Simulation summary

When a neutral Cu vacancy in CuGaSiO4 (I212121) (28-atom cell) is calculated with r2SCAN+rVV10, the net spin moment of the cell is 1 μB and the largest spin moment on one atom is 0.300 μB.
We ran LDA on Ni substituting for Cu (Ni_Cu) in sulvanite-type Cu3VSe4 (substituted fraction x = 1/12) (remark: doubtful) and found that its net spin moment of the cell is 0.000 μB and its largest spin moment on one atom is 0.000 μB.